Simulation summary

hcp Cd by DFT-PBE → density of states within about 0.2 eV of the Fermi energy 0.340 states/eV per atom, Fermi-surface average of v_F 11.39 10⁵ m/s, isotropically averaged Drude plasma energy 8.489 eV, intraband plasma frequency ω_p (E ∥ ab) 8.250 eV, Drude ħω_p (c-axis component) 8.949 eV, mean ρ_0 × λ over crystal directions 9.558 10⁻¹⁶ Ω m²
TiAl (space group P-3m1) by DFT-r2SCAN → density of states within about 0.2 eV of the Fermi energy 0.693 states/eV per atom, Fermi-surface average of v_F 4.049 10⁵ m/s
MoTiC2 (space group R-3m), on the lattice of MoVC2 by SCAN → density of states within about 0.2 eV of the Fermi energy 0.299 states/eV per atom, Fermi-surface average of v_F 5.824 10⁵ m/s
TaPt2Al (space group P4/mmm) by DFT (LDA) → density of states within about 0.2 eV of the Fermi energy 0.623 states/eV per atom, Fermi-surface average of v_F 4.707 10⁵ m/s
PtCu3 (space group Pm-3m) by DFT-r2SCAN → density of states within about 0.2 eV of the Fermi energy 0.422 states/eV per atom, Fermi-surface average of v_F 5.613 10⁵ m/s, isotropically averaged Drude plasma energy 6.806 eV, mean ρ_0 × λ over crystal directions 8.794 10⁻¹⁶ Ω m²
PtO2 (space group No. 136), in the unit cell of SnO2 by DFT-PBEsol → density of states within about 0.2 eV of the Fermi energy 0.686 states/eV per atom
NiAl (space group No. 166), in the unit cell of AgAl by DFT (LDA) → density of states within about 0.2 eV of the Fermi energy 0.848 states/eV per atom
TaTi2C3 (space group No. 164) by DFT-PBE → density of states within about 0.2 eV of the Fermi energy 0.260 states/eV per atom